monoclinic HfO2 (space group P2_1/c, no. 14), Ti_{Hf}, q = -1, S = 1/2, approximately C1 symmetry by DFT-HSE06 → total spin population on the Hf atoms 0.02 electrons, total spin population on the O atoms 0.08 electrons, total spin population on the Ti atoms 0.91 electrons